Task: estimate the r²SCAN+rVV10 result for CrTi<sub>2</sub>S<sub>6</sub> (C2/m) (300 K).
Answer: median phonon group velocity (heat-carrying modes, κ<sub>max</sub> direction) 2.7 km/s and median lifetime of heat-carrying phonons along the direction of highest thermal conductivity 9.8 ps

Task: estimate the r²SCAN+rVV10 result for Sr<sub>2</sub>AlGeP (P2<sub>1</sub>/m) (300 K).
Answer: median heat-carrier speed in the least thermally conductive direction 1.4 km/s and median lifetime of heat-carrying phonons along the direction of lowest thermal conductivity 15 ps

Q: What does r²SCAN+rVV10 give for FeNbTe<sub>3</sub> (P2<sub>1</sub>/m) (600 K)?
A: The median phonon group velocity (heat-carrying modes, κ<sub>max</sub> direction) is 1.4 km/s and the median lifetime of heat-carrying phonons along the direction of highest thermal conductivity is 7.8 ps.

Q: What does r²SCAN+rVV10 give for IrSF (R3m) (600 K)?
A: The median heat-carrier speed in the least thermally conductive direction is 0.97 km/s and the median lifetime of heat-carrying phonons along the direction of lowest thermal conductivity is 26 ps.

Q: What does r²SCAN give for barium digermanate (BaGe<sub>2</sub>O<sub>5</sub>) (Cmce) (300 K)?
A: The median phonon group velocity (heat-carrying modes, κ<sub>max</sub> direction) is 2.2 km/s and the median lifetime of heat-carrying phonons along the direction of highest thermal conductivity is 8.2 ps.

Task: estimate the r²SCAN+rVV10 result for RbZrS<sub>2</sub>F (P2<sub>1</sub>/m) (300 K).
Answer: median heat-carrier speed in the least thermally conductive direction 1.4 km/s and median lifetime of heat-carrying phonons along the direction of lowest thermal conductivity 6.5 ps

Q: What does r²SCAN give for CdAl<sub>4</sub>As<sub>4</sub>Se (R3m) (600 K)?
A: The median heat-carrier speed in the least thermally conductive direction is 1.8 km/s and the median lifetime of heat-carrying phonons along the direction of lowest thermal conductivity is 31 ps.

Task: estimate the r²SCAN+U result for BaCe<sub>2</sub>O<sub>4</sub> (Pnma) (300 K).
Answer: median heat-carrier speed in the least thermally conductive direction 1.9 km/s and median lifetime of heat-carrying phonons along the direction of lowest thermal conductivity 15 ps

Task: estimate the r²SCAN+rVV10 result for BiSbTe (Pnma) (at 300 K).
Answer: median heat-carrier speed in the least thermally conductive direction 0.84 km/s and median lifetime of heat-carrying phonons along the direction of lowest thermal conductivity 26 ps

Q: What does r²SCAN+U give for MnAuO<sub>3</sub> (P2<sub>1</sub>/m) (300 K)?
A: The median heat-carrier speed in the least thermally conductive direction is 1.8 km/s and the median lifetime of heat-carrying phonons along the direction of lowest thermal conductivity is 46 ps.

Q: What does r²SCAN+rVV10 give for AgAlCl<sub>5</sub> (C2/c) (300 K)?
A: The median phonon group velocity (heat-carrying modes, κ<sub>max</sub> direction) is 1.2 km/s and the median lifetime of heat-carrying phonons along the direction of highest thermal conductivity is 1.1 ps.

Task: estimate the r²SCAN+rVV10 result for TaS3 (C2/m) (at 300 K).
Answer: median heat-carrier speed in the least thermally conductive direction 1.3 km/s and median lifetime of heat-carrying phonons along the direction of lowest thermal conductivity 72 ps

Task: estimate the r²SCAN+U+rVV10 result for trivanadium heptoxide (V<sub>3</sub>O<sub>7</sub>) (Pmmn) (600 K).
Answer: median phonon group velocity (heat-carrying modes, κ<sub>max</sub> direction) 3.1 km/s and median lifetime of heat-carrying phonons along the direction of highest thermal conductivity 3.5 ps

Q: What does r²SCAN+rVV10 give for RhSbSe<sub>4</sub> (C2/m) (300 K)?
A: The median heat-carrier speed in the least thermally conductive direction is 1.2 km/s and the median lifetime of heat-carrying phonons along the direction of lowest thermal conductivity is 89 ps.

Q: What does r²SCAN give for ordered Na<sub>0.5</sub>Li<sub>0.5</sub>NbSe<sub>2</sub> (P-3m1) (300 K)?
A: The median heat-carrier speed in the least thermally conductive direction is 0.99 km/s and the median lifetime of heat-carrying phonons along the direction of lowest thermal conductivity is 11 ps.

Task: estimate the r²SCAN+rVV10 result for beta-indium monoselenide (P6<sub>3</sub>/mmc) (600 K).
Answer: median phonon group velocity (heat-carrying modes, κ<sub>max</sub> direction) 1.3 km/s and median lifetime of heat-carrying phonons along the direction of highest thermal conductivity 19 ps